Calculated properties

BaIr2Sn2 (space group Fddd), (010) surface, 11.5 Å film; r2SCAN; mean density of states in a window of roughly ±0.2 eV centred on E_F 0.468 states/eV per atom
MgY2Ga2(100) (space group P4/mbm, #127), t_film = 7.3 Å; vdW-DF3-opt2 (remark: doubtful); mean density of states in a window of roughly ±0.2 eV centred on E_F 1.100 states/eV per atom
CrIrNi (space group P21/m); HSE06; mean density of states in a window of roughly ±0.2 eV centred on E_F 0.552 states/eV per atom
Y4Zn3Al(10-10) (space group R-3m, #166), t_film = 5.8 Å; PBEsol; mean density of states in a window of roughly ±0.2 eV centred on E_F 0.947 states/eV per atom
Nb2V3Fe (space group P63/mmc), (10-10) surface, 8.6 Å film; r2SCAN+rVV10; mean density of states in a window of roughly ±0.2 eV centred on E_F 1.187 states/eV per atom
WC-type ZrSe; r2SCAN; mean density of states in a window of roughly ±0.2 eV centred on E_F 0.099 states/eV per atom
Au2Cu8Ge, (100) film, about 13 Å thick (on the ordered crystal's own axes); LDA; mean density of states in a window of roughly ±0.2 eV centred on E_F 0.333 states/eV per atom
In2Sn5 (space group Immm), (100) surface, 8.5 Å film; HSE06 (remark: doubtful); mean density of states in a window of roughly ±0.2 eV centred on E_F 0.299 states/eV per atom
Ba2Mg2Ga (space group C2/c); r2SCAN; mean density of states in a window of roughly ±0.2 eV centred on E_F 0.593 states/eV per atom
La4PdAg3(110) (space group P4/mmm, #123), t_film = 13.2 Å; v2-sregTM (remark: doubtful); mean density of states in a window of roughly ±0.2 eV centred on E_F 1.084 states/eV per atom
Zr2TiSi2 (space group P4/mbm, #127); r2SCAN; mean density of states in a window of roughly ±0.2 eV centred on E_F 0.930 states/eV per atom
Sc2Co2Si(100) (space group C2/c, #15), t_film = 12.7 Å; r2SCAN+rVV10; mean density of states in a window of roughly ±0.2 eV centred on E_F 0.879 states/eV per atom
TaV5C4(100) (space group C2/m, #12), t_film = 12.3 Å; HSE06; mean density of states in a window of roughly ±0.2 eV centred on E_F 0.483 states/eV per atom
Fe2Al(100) (space group I4/mmm, #139), t_film = 5.7 Å; r2SCAN+rVV10; mean density of states in a window of roughly ±0.2 eV centred on E_F 0.455 states/eV per atom; DOS spin polarization near E_F -19.81 %; maximum local spin moment 2.951 μB
full-Heusler ZrNi2Sn(110), t_film = 8.8 Å; r2SCAN; mean density of states in a window of roughly ±0.2 eV centred on E_F 0.735 states/eV per atom
YPd3Au4(100) (space group I4/mmm, #139), t_film = 8.1 Å; PBEsol (remark: doubtful); mean density of states in a window of roughly ±0.2 eV centred on E_F 0.401 states/eV per atom
AuBi2Te(11-20) (space group R-3m, #166), t_film = 4.2 Å; SOGGA; mean density of states in a window of roughly ±0.2 eV centred on E_F 0.364 states/eV per atom
Rh2NiAl (space group Fm-3m); HSE06; mean density of states in a window of roughly ±0.2 eV centred on E_F 0.543 states/eV per atom; DOS spin polarization near E_F -79.32 %; maximum local spin moment 1.333 μB
TaW2Mo, (010) film, about 11 Å thick (on the ordered crystal's own axes); r2SCAN; mean density of states in a window of roughly ±0.2 eV centred on E_F 0.582 states/eV per atom
Mg2PtSn (space group P4/mmm, #123); PBEsol (remark: doubtful); mean density of states in a window of roughly ±0.2 eV centred on E_F 0.325 states/eV per atom
ZrIn2Ga(100) (space group I4/mmm, #139), t_film = 6.1 Å; HSE06; mean density of states in a window of roughly ±0.2 eV centred on E_F 0.444 states/eV per atom
HfNiGe2(100) (space group P4/nmm, #129), t_film = 9.5 Å; BLYP; mean density of states in a window of roughly ±0.2 eV centred on E_F 0.624 states/eV per atom
HfV2P(110) (space group Cmcm, #63), t_film = 12.6 Å; BEEF-vdW; mean density of states in a window of roughly ±0.2 eV centred on E_F 0.736 states/eV per atom
TaNb6 (space group I4/mmm), (100) surface, 8.2 Å film; HSE06; mean density of states in a window of roughly ±0.2 eV centred on E_F 0.680 states/eV per atom
RhPt5, (100) film, roughly 10 angstroms thick; r2SCAN; mean density of states in a window of roughly ±0.2 eV centred on E_F 1.705 states/eV per atom
La4Au2Ag3 (space group P-3m1, #164); BLYP; mean density of states in a window of roughly ±0.2 eV centred on E_F 0.805 states/eV per atom
SrPdNiGa5(010) (space group Imm2, #44), t_film = 7.1 Å; HSE06; mean density of states in a window of roughly ±0.2 eV centred on E_F 0.417 states/eV per atom
Pd2Au3CuSn6(110) (space group C2/m, #12), t_film = 12.3 Å; r2SCAN; mean density of states in a window of roughly ±0.2 eV centred on E_F 0.438 states/eV per atom
Mg2LaZn2(100) (space group I4/mmm, #139), t_film = 8.6 Å; r2SCAN; mean density of states in a window of roughly ±0.2 eV centred on E_F 0.745 states/eV per atom
IrB3(11-20) (space group P63/mmc, #194), t_film = 7.3 Å; PBEsol; mean density of states in a window of roughly ±0.2 eV centred on E_F 0.460 states/eV per atom
Nb2FePd(110) (space group P4/mmm, #123), t_film = 6.0 Å; r2SCAN; mean density of states in a window of roughly ±0.2 eV centred on E_F 0.937 states/eV per atom
Zr4TaS10 (space group C2/m, #12), sheet, 2 layers thick; SCAN+rVV10; mean density of states in a window of roughly ±0.2 eV centred on E_F 0.274 states/eV per atom